DFT results

GeSiO4 (R-3m) / HSE06@PBE / calculated smallest direct gap: 5.911 eV